Simulation summary

When the (100) surface of BaUTe4 (C2/m) (18.4 Å film) is calculated with DFT (LDA) (remark: doubtful: it includes the strain energy of another functional's geometry), the surface formation energy is 0.5 J/m^2.

We ran DFT (LDA) on the (100) face of CuAuCaGe2 (I-4m2) (4.2 Å film) (remark: doubtful: it includes the strain energy of another functional's geometry) and found that its surface formation energy is 1.2 J/m^2.

We ran DFT-r2SCAN on the (010) face of Mo4WNb (Cmm2) (6.7 Å film) and found that its surface formation energy is 3.1 J/m^2.

We ran DFT-HSE06 on the (11-20) surface of CdZn3S2Te2 (P3m1) (6.2 Å film) and found that its surface formation energy is 0.3 J/m^2.

We ran r2SCAN+SOC on the (110) face of AgPd4Ca5 (P4/mmm) (7.4 Å film) (remark: doubtful: it includes the strain energy of another functional's geometry) and found that its surface formation energy is 0.8 J/m^2.

We ran r2SCAN+SOC on the (100) face of Ga5MoSc2 (I4mm) (15.3 Å film) (remark: doubtful: it includes the strain energy of another functional's geometry) and found that its surface formation energy is 1.3 J/m^2.

When the (11-20) surface of HgAlSCl (P3m1) (5.4 Å film) is calculated with DFT-r2SCAN, the surface formation energy is 0.2 J/m^2.

When the (101) surface of BaRuP (P4/nmm) (14.9 Å film) is calculated with r2SCAN+SOC (remark: doubtful: it includes the strain energy of another functional's geometry), the surface formation energy is 0.9 J/m^2.

When the (010) surface of Hf2TiN (Immm) (4.1 Å film) is calculated with DFT-r2SCAN, the surface formation energy is 1.9 J/m^2.

We ran TM on the (010) face of PdRbCsSe2 (Imm2) (15.2 Å film) (remark: doubtful: it includes the strain energy of another functional's geometry) and found that its surface formation energy is 0.4 J/m^2.

When the (010) surface of Tl2PdClBr3 (Amm2) (20.2 Å film) is calculated with PET-OMat-S (machine-learned potential), the surface formation energy is 0.1 J/m^2.

We ran DFT-HSE06 on the (11-20) face of ZrCaP2 (R3m) (3.8 Å film) (remark: doubtful: it includes the strain energy of another functional's geometry) and found that its surface formation energy is 0.9 J/m^2.